Simulation summary

- PbSnAu₂Cu₂O₄ in No. 5: GGA-PBEsol Hill shear modulus 17.51 GPa, polycrystalline Young's modulus (Hill) 48.40 GPa, VRH Poisson's ratio 0.382, longitudinal sound speed in the polycrystalline material 3.054 km/s, v_t (polycrystal) 1.335 km/s
- Sn₂Ag₄SeS₃Te₂ in No. 1: GGA-PBEsol Hill shear modulus 13.19 GPa, polycrystalline Young's modulus (Hill) 36.49 GPa, highest zone-center phonon frequency of the computed cell 334.5 cm-1, mixing energy relative to Ag₂SnSe₂Te and Ag₂SnS₂Te in the Cmc21 structure -0.236 meV per atom, VRH Poisson's ratio 0.383, longitudinal sound speed in the polycrystalline material 3.500 km/s
- SrBa₂O₃ in No. 71: rigid-ion Morse (force field) Hill shear modulus 32.39 GPa, polycrystalline Young's modulus (Hill) 82.74 GPa, VRH Poisson's ratio 0.277, longitudinal sound speed in the polycrystalline material 4.248 km/s, v_t (polycrystal) 2.359 km/s, Θ_D (elastic) 290.6 K
- Rb2As2Cl3F5 in P1: PET-MAD-S 1.6 (machine-learned potential) Hill shear modulus 3.07 GPa, polycrystalline Young's modulus (Hill) 8.42 GPa, highest zone-center phonon frequency of the computed cell 665.4 cm-1, VRH Poisson's ratio 0.371, longitudinal sound speed in the polycrystalline material 2.308 km/s, v_t (polycrystal) 1.045 km/s